formula	space group	method	result
BaCaSbBr	R-3m	DFT-HSE06	calculated Eg 2.61 eV
Zr3Mo3Ge2Si	P-62m	PBEsol+DMFT	long-time d-shell moment in the paramagnet (maximum over sites) 0.288 μB; largest instantaneous d-electron local moment 1.778 μB; quasi-particle mass in units of the bare band mass 1.162
Hg6S4SeTe	P3m1	Stillinger-Weber (force field)	isotropic shear modulus μ (Hill approximation) 19.85 GPa; aggregate Young's modulus Y (VRH) 53.59 GPa; elastic stiffness coefficient c11 85.51 GPa; elastic stiffness coefficient c12 47.35 GPa; elastic stiffness coefficient c13 44.05 GPa; elastic stiffness coefficient c33 93.95 GPa
Sb6WO12	R-3	DFT-HSE06	ρ_calc 5.678 g cm⁻³; mean nearest-neighbor separation 1.958 Å; cell length a 11.00 Å; cell length c 9.269 Å; ⟨d⟩ from the Sb site to its 7 NNs 2.678 Å